Compound & Symmetry & System & Method & Remark & Result \\
\hline
Ag1 Ca2 Se4 Y1 & P2/m & - & HSE06 & - & calculated largest gap near E$_F$ 1.446 eV; calculated energy gap between occupied and unoccupied states 1.446 eV \\
In1 Ni1 Se3 Zr1 & Cmcm & Mn on the Ni site (MnNi), on 1 of 6 sublattice sites & r²SCAN & doubtful: the cells may differ in a second way, such as a distortion that only some of them made, so their differences needn't come from the stated change & substitution energy -1.20 eV \\